{"formula": "Se vacancy filled by CH2 in a freestanding 2H-WSe2 monolayer", "xc": "HSE06", "remark": "not checked against measurements", "formation energy when neutral (from graphite, H2 gas and solid Se) [eV]": 1.83}
{"formula": "P on S's site in free-standing monolayer 2H-WS2", "xc": "r²SCAN+rVV10", "remark": "not checked against measurements", "formation energy when neutral (from black P and α-S) [eV]": 2.15}